DFT results

a shorted capacitor of wurtzite AlN (0001) between Pt(111) electrodes, 8 cation planes thick, fcc Pt strained to fit the film, abrupt single-domain model, with 1 N removed and 1 O added for each outermost cation at its top interface, polarized toward the top interface by r2SCAN+rVV10 (remark: not checked against measurements; an electrode reconstructed) -> bulk-normalized out-of-plane polarization at the film's midplane 94 %
capacitor at V = 0 (film: wurtzite AlN (0001), both electrodes: TiN (111) with Ti termination), 8 cation planes thick, rock-salt TiN strained to fit the film, abrupt single-domain model, with 1/3 N added for each outermost cation at its top interface, polarized toward the top interface by r2SCAN+rVV10 (remark: not checked against measurements) -> bulk-normalized out-of-plane polarization at the film's midplane 102 %
polar Pca2_1 HfO2(111) slab between the (0001) faces of two ruthenium electrodes shorted together, 6 cation planes thick, hcp Ru strained to fit the film, abrupt single-domain model, polarization counted from cubic fluorite, with 1/2 F added for each outermost cation at its top interface, polarized away from the top interface by r2SCAN+rVV10 (remark: not checked against measurements) -> bulk-normalized out-of-plane polarization at the film's midplane 92 %
tetragonal P4mm PbZr0.5Ti0.5O3(001) slab between two VN(001) contacts held at the same potential, 17 cation planes thick, ending in (Zr,Ti)O2, ordered alloy, rock-salt VN strained to fit the film, abrupt single-domain model by r2SCAN+rVV10 (remark: not checked against measurements; carriers spilled into the film in r2SCAN+rVV10, so barriers and fields reflect a pinned band edge, not the interface) -> bulk-normalized out-of-plane polarization at the film's midplane 94 %
wurtzite Al0.75Y0.25N(0001) capacitor with short-circuited W(110) electrodes, 8 cation planes thick, ordered alloy with zigzag chains of the rarer cation, bcc W strained to fit the film, single domain by r2SCAN+rVV10 (remark: not checked against measurements; the electrode is strained by up to 5.4%; an interface reacted) -> bulk-normalized out-of-plane polarization at the film's midplane 103 %
(001)-oriented polar orthorhombic ZrO2 (space group Pca2_1) between short-circuited titanium-terminated TiN(111) electrodes, 8 cation planes thick, rock-salt TiN strained to fit the film, abrupt single-domain model, polarization counted from cubic fluorite, with 1 O added for each outermost cation at its top interface, polarized toward the top interface by r2SCAN+rVV10 (remark: not checked against measurements) -> bulk-normalized out-of-plane polarization at the film's midplane 104 %
shorted wurtzite-Al0.67Sc0.33N (0001) capacitor with Mo(110) as the lower and Al(111) as the upper electrode, 8 cation planes thick, ordered alloy with zigzag chains of the rarer cation, bcc Mo and fcc Al strained to fit the film, abrupt single-domain model, polarized away from the top interface by r2SCAN+rVV10 (remark: not checked against measurements; an electrode reconstructed) -> bulk-normalized out-of-plane polarization at the film's midplane 103 %
MFM capacitor of P4mm-phase PbZr0.5Ti0.5O3 (001) with its O-terminated IrO2(101) top and bottom electrodes shorted, 11 cation planes thick, ending in PbO, ordered alloy, rutile IrO2 strained to fit the film, single domain by r2SCAN+rVV10 (remark: not checked against measurements; the electrode is strained by up to 5.9%; an interface reacted) -> bulk-normalized out-of-plane polarization at the film's midplane 95 %
capacitor at V = 0 (film: wurtzite Al0.86B0.14N (0001), both electrodes: VN (111) with V termination), 8 cation planes thick, ordered alloy with zigzag chains of the rarer cation, rock-salt VN strained to fit the film, single domain by r2SCAN+rVV10 (remark: not checked against measurements; an interface reacted) -> bulk-normalized out-of-plane polarization at the film's midplane 101 %